First-principles data

monoclinic Nb$_2$HfSe$_6$ (space group No. 12), 2D sheet, layer count 1 / rev-vdW-DF2 / WF 5.26 eV
orthorhombic Al$_4$Ba$_3$(010) slab (space group No. 71), t$_{film}$ = 12.7 Å / r2SCAN / WF 2.68 eV
monoclinic Al$_4$Ni$_2$Co$_3$Ru$_3$(100) slab (space group No. 10), t$_{film}$ = 6.1 Å / PBEsol / WF 4.88 eV
Cr2TaNbC4 (space group R-3m), (11-20) surface, 6.1 Å film / PBEsol / WF 4.48 eV
tetragonal Rh$_8$Nb(001) slab (space group No. 139), t$_{film}$ = 3.8 Å / HSE06 / WF 4.88 eV
tetragonal Cu$_3$Ni(110) slab (space group No. 123), t$_{film}$ = 7.1 Å / PBEsol / WF 4.81 eV
rhombohedral Al$_4$PtCo$_2$Ru(11$\bar{2}$0) slab (space group No. 166), t$_{film}$ = 6.2 Å / PBEsol / WF 4.93 eV
tetragonal CuTa(101) slab (space group No. 129), t$_{film}$ = 10.4 Å / r2SCAN / WF 4.55 eV
monoclinic Mo$_5$W$_7$(100) slab (space group No. 12), t$_{film}$ = 20.0 Å / HSE06 / WF 4.68 eV
Au3AgIn5 (space group I-4m2), (100) surface, 6.9 Å film / PBEsol / WF 4.30 eV
Y4AgAl3 (space group P4/mmm), (110) surface, 5.0 Å film / r2SCAN / WF 3.09 eV
trigonal Al$_3$NbTi$_2$(11$\bar{2}$0) slab (space group No. 164), t$_{film}$ = 4.5 Å / BEEF-vdW / WF 4.26 eV
Ag2RhBr6 (space group P-31m), sheet, 2 layers / PBEsol (remark: doubtful) / WF 6.10 eV
VPdS2 (space group P-6m2), (11-20) surface, 6.1 Å film / PBEsol / WF 4.71 eV
monoclinic Ga$_5$Au$_2$(001) slab (space group No. 15), t$_{film}$ = 7.4 Å / PBEsol / WF 4.37 eV
tetragonal NbZr$_4$N$_4$(100) slab (space group No. 87), t$_{film}$ = 10.6 Å / vdW-DF3-opt1 / WF 2.84 eV
tetragonal CoCaSi(100) slab (space group No. 129), t$_{film}$ = 17.4 Å / r2SCAN / WF 3.38 eV
SnSc$_2$N, (11$\bar{2}$0)-oriented film, film thickness ~10 Å, plane indexed on the ordered lattice, Al replacing the outermost Sc atoms / r2SCAN / WF 4.31 eV
Pd$_2$SrSi$_2$, (100)-oriented film, ~8 Å thick, outermost Pd replaced by Cu / r2SCAN / WF 3.81 eV
tetragonal MoNb$_5$Ti$_2$(100) slab (space group No. 139), t$_{film}$ = 9.1 Å / HSE06 / WF 4.68 eV
monoclinic PdTiZr$_2$Te$_8$ (space group No. 6), 2D sheet, 2 monolayers / r2SCAN+rVV10 / WF 4.86 eV
trigonal Ni$_2$Fe$_7$(0001) slab (space group No. 164), t$_{film}$ = 21.9 Å / r2SCAN / WF 3.65 eV
monoclinic NiIrY$_2$(100) slab (space group No. 11), t$_{film}$ = 10.4 Å / LDA / WF 2.44 eV
hexagonal Fe$_3$Mn(0001) slab (space group No. 194), t$_{film}$ = 5.8 Å / PBEsol (remark: doubtful) / WF 5.19 eV
tetragonal ZnRh$_2$Ta(100) slab (space group No. 139), t$_{film}$ = 10.2 Å / PBEsol / WF 4.73 eV
Y2Zn6Ge3 (space group P-62m), (10-10) surface, 12.9 Å film / HSE06 / WF 3.78 eV
tetragonal Ni$_2$PtTi$_2$(100) slab (space group No. 127), t$_{film}$ = 13.4 Å / HISS / WF 4.00 eV
TaWMo (space group I4mm), (100) surface, 12.7 Å film / MS-PBEl / WF 4.08 eV
orthorhombic InNiMg(010) slab (space group No. 62), t$_{film}$ = 8.6 Å / HSE06 / WF 4.00 eV
Ru$_5$Cr$_8$, (10$\bar{1}$1)-oriented film, ~8 Å thick, outermost Cr replaced by Ta / OFR2 / WF 4.20 eV
tetragonal Ga$_4$V$_2$Sc(101) slab (space group No. 139), t$_{film}$ = 16.0 Å / r2SCAN+D3(BJ)-ATM / WF 4.71 eV
orthorhombic CuZrGe(001) slab (space group No. 62), t$_{film}$ = 14.6 Å / LDA / WF 3.70 eV